Calculated properties

r2SCAN+rVV10 run on NaZn2InTe4 in I-4 finished: orientation-averaged dn/dp = -7.12 10⁻³ per GPa, maximum stress-optic constant C = 42.4 per TPa, maximum M_2 (longitudinal acoustic mode) = 23.13 10⁻¹⁵ s³/kg, maximum n⁷p²/(ρv) for Brillouin scattering = 85.5 10⁻⁹ m² s/kg
r2SCAN+rVV10 run on Ba3Bi2NbO9 in C2/m finished: orientation-averaged dn/dp = 4.94 10⁻³ per GPa, maximum stress-optic constant C = 31.61 per TPa, maximum M_2 (longitudinal acoustic mode) = 12.55 10⁻¹⁵ s³/kg, maximum n⁷p²/(ρv) for Brillouin scattering = 459 10⁻⁹ m² s/kg